Compound & Space group & Theory & ΔH_mix relative to Nb2W2S5Se3 (Pm) and Nb2W2S5Te3 (Pm) [meV per atom] \\
\hline
W2Nb2S5TeSe2 & Pm & r2SCAN+D3(BJ) & -1.182 \\